First-principles data

DD-RSH-CAM predicts that Te on Se's site in monoclinic As2Se3 [P21/c] (on the 4e site with 2 As neighbours at a mean 2.45 Å) (remark: this charge state isn't settled) has a Te–As nearest-neighbour bond length for charge -2 of 2.63 Å and an off-center displacement of Te (charge state -2) of 0.32 Å.